First-principles data

formula  space group  case  theory  remark  average transverse strain [%]
stannite Cu2HgSe4Sn  -  +3% uniaxial strain parallel to [001]  r²SCAN  -  -1.177
TiCrN2  P3m1  -0.75% uniaxial strain along [0001]  PBE  -  0.273
MnFe2Ni9 intermetallic  P-3m1  +1.5% uniaxial strain parallel to [1-100]  PBEsol  -  -0.402
Mg2SnSiO6  R3  +1.2% uniaxial strain along [0001]  PBE  -  -0.168
C4Si2TaTi  P3m1  -1.5% uniaxial strain parallel to [0001]  PBE  -  0.389
In2GaAl3N6 (indium gallium aluminum nitride)  P31m  -1.2% uniaxial strain parallel to [0001]  PBE  -  0.280
MnZnO2 (manganese zinc oxide)  P3m1  +1.6% uniaxial strain parallel to [1-100]  PBEsol  not the ground state  -0.632
delta3-MoN  -  +1.5% uniaxial strain parallel to [0001]  PBE  -  -0.438
LuFe6Ge3Si3  P-6m2  +2.4% uniaxial strain along [0001]  PBEsol  -  -0.455
AgNi intermetallic  P4/mmm  -1.2% uniaxial strain parallel to [001]  PBEsol  -  0.512
PtNi3Al4 intermetallic  R3  -1% uniaxial strain parallel to [0001]  PBEsol  -  0.334
Hg3STe2  P3m1  -0.75% uniaxial strain parallel to [0001]  PBEsol  -  0.239
InGa3Te4  P3m1  -0.75% uniaxial strain along [1-100]  rVV10  -  0.148
TiMo3Al2C2 (titanium molybdenum aluminum carbide)  P3m1  +1% uniaxial strain parallel to [0001]  PBEsol  -  -0.274
YSc4N5 (yttrium scandium nitride)  R-3m  +1% uniaxial strain parallel to [0001]  PBEsol  -  -0.187
ordered Ga0.6Al0.4Sb  R3m  +1.5% uniaxial strain parallel to [11-20]  PBE  -  -0.342